At the r2SCAN meta-GGA level, Mg16Al12Sn (Cm) shows an EFG V_zz (Sn) of 6.02 ×10²¹ V/m² and an EFG asymmetry parameter η at the Sn site of 0.38.

According to r2SCAN meta-GGA, AuZr4N3 (No. 194) has a wavelength at the reflectance minimum of 550 nm and a minimum reflectance of the dip of 59 %.

According to r2SCAN meta-GGA, NiRuRh2 (No. 47) has a Ru quadrupolar coupling constant C_Q (absolute value) of 13.2 MHz, a highest-frequency Ru NQR line of 3.87 MHz, an EFG V_zz (Rh) of -1.84 ×10²¹ V/m² and an EFG asymmetry parameter η at the Rh site of 0.73.

At the r2SCAN meta-GGA level, NbNiGe2 (No. 129) shows a resistivity–mean free path product along the worst axis of 44.7 ×10⁻¹⁶ Ω m².